DFT results

Task: estimate the LDA result for CaTiO3 (perovskite, 8 f.u. cell, 3 Y in place of Ca, 3 Al in place of Ti) (one SQS realization, zero-stress geometry, s.g. P1, a ≤ b ≤ c in pseudocubic notation) (remark: the same calculation in PBEsol on the r2SCAN+rVV10 structure missed its lab check).
Answer: electronic dielectric constant along a 5.31, ε^∞_bb 5.38 and ε_∞ along c 5.26

Task: estimate the LDA result for CaZrO3 perovskite (equilibrium Pnma lattice, pseudocubic axes a, b, c from shortest to longest) (remark: the same calculation in PBEsol on the r2SCAN+rVV10 structure missed its lab check).
Answer: electronic dielectric constant along a 4.63, ε^∞_bb 4.72 and ε_∞ along c 4.72

Task: estimate the PBEsol on r2SCAN+rVV10 geometries result for anatase TiO2 co-doped with 1 Sr and 2 Ta on Ti sites per 16 formula units (lowest-energy configuration found, zero stress, space group C2, axes of the ideal anatase cell with a ≤ b) (remark: this method missed its lab check).
Answer: electronic dielectric constant along a 6.22, ε^∞_bb 6.22 and ε_∞ along c 5.66

Task: estimate the PBEsol on r2SCAN+rVV10 geometries result for Ruddlesden-Popper Sr2TiO4 (stress-free, space group I4/mmm, the ideal Ruddlesden-Popper cell's axes a ≤ b) (remark: this method missed its lab check).
Answer: electronic dielectric constant along a 5.14, ε^∞_bb 5.14 and ε_∞ along c 4.82

Q: What does PBEsol on r2SCAN+rVV10 geometries give for the Ca3Ti2O7 member of the Ruddlesden-Popper homologous series ((001) film at 0% biaxial strain, space group Cmc21, the ideal Ruddlesden-Popper cell's axes a ≤ b) (remark: this method missed its lab check)?
A: The electronic dielectric constant along a is 5.52, the ε^∞_bb is 5.52 and the ε_∞ along c is 5.25.

Q: What does PBEsol on r2SCAN+rVV10 geometries give for TiO2 in the rutile structure with Ti partially replaced by Sc and P (1 and 1, respectively, in 8 formula units) (lowest in energy of the arrangements tried, relaxed to σ_ij = 0, Cm space group, indexed on the ideal rutile cell with a ≤ b) (remark: this method missed its lab check)?
A: The electronic dielectric constant along a is 6.05, the ε^∞_bb is 6.05 and the ε_∞ along c is 7.41.

Task: estimate the LDA result for Ruddlesden-Popper Sr2TiO4 with 1 Zr for Ti in 4 formula units (stress-free, space group P4/m, the ideal Ruddlesden-Popper cell's axes a ≤ b) (remark: the same calculation in PBEsol on the r2SCAN+rVV10 structure missed its lab check).
Answer: electronic dielectric constant along a 4.88, ε^∞_bb 4.88 and ε_∞ along c 4.70

Q: What does PBEsol give for rutile TiO2 with 2 Al for Ti and 1 O vacancy in 16 formula units (lowest arrangement found, (100) film clamped to the lattice of RuO2, space group P1, the ideal rutile cell's axes) (remark: the same calculation in PBEsol on the r2SCAN+rVV10 structure missed its lab check; the rutile cell can't hold a distortion that may lower it)?
A: The electronic dielectric constant along a is 6.32, the ε^∞_bb is 6.25 and the ε_∞ along c is 7.00.

Task: estimate the PBEsol result for perovskite CaTiO3 ((001) film clamped to the lattice of SrRuO3, space group Pmn21, pseudocubic axes a ≤ b) (remark: the same calculation in PBEsol on the r2SCAN+rVV10 structure missed its lab check).
Answer: electronic dielectric constant along a 5.62, ε^∞_bb 5.62 and ε_∞ along c 6.00

Task: estimate the LDA result for TiO2 in the rutile structure with Ti partially replaced by Al and Mo (2 and 1, respectively, in 8 formula units) (lowest-energy ordering found, stress-free Imm2 structure, ideal rutile setting with a ≤ b) (remark: the same calculation in PBEsol on the r2SCAN+rVV10 structure missed its lab check).
Answer: electronic dielectric constant along a 6.25, ε^∞_bb 6.25 and ε_∞ along c 7.09

Q: What does PBEsol on r2SCAN+rVV10 geometries give for the Ba3Ti2O7 member of the Ruddlesden-Popper homologous series (stress-free, space group Fmm2, the ideal Ruddlesden-Popper cell's axes a ≤ b) (remark: this method missed its lab check)?
A: The electronic dielectric constant along a is 5.49, the ε^∞_bb is 5.49 and the ε_∞ along c is 5.40.

Q: What does LDA give for perovskite SrHfO3 ((001) film at -2% biaxial strain, space group P21/m, pseudocubic axes a ≤ b) (remark: the same calculation in PBEsol on the r2SCAN+rVV10 structure missed its lab check)?
A: The electronic dielectric constant along a is 4.47, the ε^∞_bb is 4.45 and the ε_∞ along c is 4.51.

Q: What does LDA give for perovskite LaLuO3 ((001) film at -2% biaxial strain, space group P21/m, pseudocubic axes a ≤ b) (remark: the same calculation in PBEsol on the r2SCAN+rVV10 structure missed its lab check)?
A: The electronic dielectric constant along a is 4.75, the ε^∞_bb is 4.54 and the ε_∞ along c is 4.79.

Q: What does PBEsol give for the Sr2HfO4 member of the Ruddlesden-Popper homologous series (epitaxial (001) film at 0% misfit strain, P42/ncm symmetry, axes referred to the undistorted Ruddlesden-Popper cell, a ≤ b) (remark: the same calculation in PBEsol on the r2SCAN+rVV10 structure missed its lab check)?
A: The electronic dielectric constant along a is 4.09, the ε^∞_bb is 4.09 and the ε_∞ along c is 4.07.

Q: What does PBEsol on r2SCAN+rVV10 geometries give for a rutile TiO2 supercell (8 formula units) with 1 Hf substituting for Ti ((001) film, 0% biaxial strain, space group C2/m, ideal rutile axes with a ≤ b) (remark: this method missed its lab check)?
A: The electronic dielectric constant along a is 6.80, the ε^∞_bb is 6.80 and the ε_∞ along c is 8.11.

Task: estimate the PBEsol on r2SCAN+rVV10 geometries result for TiO2 in the rutile structure with Ti partially replaced by In and Ta (2 and 2, respectively, in 8 formula units) (lowest arrangement found, stress-free, space group Ima2, the ideal rutile cell's axes a ≤ b) (remark: this method missed its lab check).
Answer: electronic dielectric constant along a 6.00, ε^∞_bb 6.00 and ε_∞ along c 6.69

Q: What does PBEsol give for BaSnO3 perovskite ((001) film at +2% biaxial strain, space group Fmmm, pseudocubic axes a ≤ b) (remark: the same calculation in PBEsol on the r2SCAN+rVV10 structure missed its lab check; its symmetry isn't settled; the gap is narrow, which makes responses unsure)?
A: The electronic dielectric constant along a is 5.24, the ε^∞_bb is 5.27 and the ε_∞ along c is 5.18.

Q: What does PBEsol on r2SCAN+rVV10 geometries give for a (001) superlattice of rutile TiO2 and GeO2 (1 and 3 cation planes in turn, stress-free, space group Cmmm, the ideal rutile cell's axes a ≤ b) (remark: this method missed its lab check)?
A: The electronic dielectric constant along a is 4.95, the ε^∞_bb is 4.95 and the ε_∞ along c is 5.61.

Task: estimate the LDA result for perovskite-phase SrHfO3 with 1 yttrium and 1 niobium co-substituted for hafnium in every 8 formula units (stress-free P-1 structure, most stable ordering found, pseudocubic frame with a ≤ b ≤ c) (remark: the same calculation in PBEsol on the r2SCAN+rVV10 structure missed its lab check).
Answer: electronic dielectric constant along a 4.53, ε^∞_bb 4.57 and ε_∞ along c 4.53

Task: estimate the PBEsol result for MgO in the rock-salt structure with Ca occupying 2 of the 16 Mg sites in the cell (one quasi-random cell, stress-free, space group Fmmm, pseudocubic axes a ≤ b ≤ c) (remark: the same calculation in PBEsol on the r2SCAN+rVV10 structure missed its lab check).
Answer: electronic dielectric constant along a 3.33, ε^∞_bb 3.33 and ε_∞ along c 3.33

Task: estimate the LDA result for a superlattice of alternating (111) layers of rock-salt MgO and BeO (1 and 1 cation planes in turn, stress-free, space group R32, pseudocubic axes a ≤ b ≤ c) (remark: the same calculation in PBEsol on the r2SCAN+rVV10 structure missed its lab check; the rock-salt cell is probably only metastable; the structure is a saddle, not a minimum).
Answer: electronic dielectric constant along a 3.36, ε^∞_bb 3.36 and ε_∞ along c 3.36

Task: estimate the LDA result for La/F co-substituted rutile TiO2 (1 Ti-site La and 1 O-site F per 8 f.u.) (most stable of the configurations tested, unstressed P1 structure, axes as in ideal rutile with a ≤ b) (remark: the same calculation in PBEsol on the r2SCAN+rVV10 structure missed its lab check; the rutile cell is partly reconstructed).
Answer: electronic dielectric constant along a 5.54, ε^∞_bb 5.50 and ε_∞ along c 6.35

Q: What does PBEsol on r2SCAN+rVV10 geometries give for perovskite SrTiO3 with 1 W for Ti and 1 Sr vacancy in 4 formula units (lowest arrangement found, stress-free, space group P1, pseudocubic axes a ≤ b ≤ c) (remark: this method missed its lab check)?
A: The electronic dielectric constant along a is 6.22, the ε^∞_bb is 6.18 and the ε_∞ along c is 5.97.

Task: estimate the PBEsol on r2SCAN+rVV10 geometries result for Gd-substituted SrTiO3 perovskite (2 Gd replacing Sr, 1 Sr vacancy, 4-f.u. cell) (lowest-energy configuration found, zero stress, space group Pm, pseudocubic axes with a ≤ b ≤ c) (remark: this method missed its lab check).
Answer: electronic dielectric constant along a 5.88, ε^∞_bb 5.93 and ε_∞ along c 6.18

Q: What does PBEsol on r2SCAN+rVV10 geometries give for (La, Li) co-doped anatase TiO2 (2 La_Ti + 2 Li_i in 8 f.u.) (space group P-1, lowest-energy configuration sampled, fully relaxed at zero pressure, a ≤ b in the parent anatase frame) (remark: this method missed its lab check; the anatase cell is partly reconstructed)?
A: The electronic dielectric constant along a is 5.91, the ε^∞_bb is 5.49 and the ε_∞ along c is 5.31.

Task: estimate the LDA result for a superlattice built from repeated rutile TiO2/HfO2 (100) bilayers (period of 2 + 2 cation planes, relaxed to zero stress, Pc symmetry, axes referred to ideal rutile) (remark: the same calculation in PBEsol on the r2SCAN+rVV10 structure missed its lab check).
Answer: electronic dielectric constant along a 5.68, ε^∞_bb 5.80 and ε_∞ along c 6.19

Task: estimate the PBEsol result for rutile-structured TiO2 with Ti-site co-substitution of 1 Sc and 1 V per 8-f.u. supercell (most stable of the configurations tested, unstressed P1 structure, axes as in ideal rutile with a ≤ b) (remark: the same calculation in PBEsol on the r2SCAN+rVV10 structure missed its lab check).
Answer: electronic dielectric constant along a 6.58, ε^∞_bb 6.56 and ε_∞ along c 7.89

Q: What does PBEsol on r2SCAN+rVV10 geometries give for TiO2 in the rutile structure with Ga on 2 of the Ti sites and 1 O site left vacant in 8 formula units (most stable configuration found, (001)-oriented film, -2% in-plane biaxial strain, Cm symmetry, axes of the ideal rutile cell, a ≤ b) (remark: this method missed its lab check)?
A: The electronic dielectric constant along a is 6.26, the ε^∞_bb is 6.26 and the ε_∞ along c is 7.03.

Task: estimate the LDA result for TiO2 in its anatase form (film orientation: (001), biaxial strain: -1%, space group: I41/amd, axes: ideal anatase cell with a ≤ b) (remark: the same calculation in PBEsol on the r2SCAN+rVV10 structure missed its lab check).
Answer: electronic dielectric constant along a 6.87, ε^∞_bb 6.87 and ε_∞ along c 6.21

Q: What does PBEsol on r2SCAN+rVV10 geometries give for Zr-substituted anatase TiO2 (3 Zr on Ti sites per 8 formula units) (one quasirandom arrangement, vanishing stress tensor, sp. gr. P2, ideal anatase crystal axes labeled so that a ≤ b) (remark: this method missed its lab check)?
A: The electronic dielectric constant along a is 5.90, the ε^∞_bb is 5.90 and the ε_∞ along c is 5.39.

Q: What does PBEsol on r2SCAN+rVV10 geometries give for TiO2 in the rutile structure with Al on 2 of the Ti sites and 1 O site left vacant in 8 formula units (epitaxial (110) film at 50% of the coherent strain on IrO2, lowest in energy of the configurations tested, space group Cm, referred to ideal rutile axes, a ≤ b) (remark: this method missed its lab check)?
A: The electronic dielectric constant along a is 5.68, the ε^∞_bb is 5.68 and the ε_∞ along c is 6.46.

Q: What does PBEsol on r2SCAN+rVV10 geometries give for indium-doped TiO2 anatase (2 In in place of titanium and 1 vacant oxygen site in 8 formula units) (lowest-energy configuration found, zero stress, space group P1, axes of the ideal anatase cell with a ≤ b) (remark: this method missed its lab check; the anatase cell is probably only metastable; the anatase cell is partly reconstructed)?
A: The electronic dielectric constant along a is 5.77, the ε^∞_bb is 5.52 and the ε_∞ along c is 5.63.